First-principles data

When K7Mo3O13 (P1) is calculated with r2SCAN+U, the elastic shear modulus is 12 GPa and the Young's modulus is 31 GPa.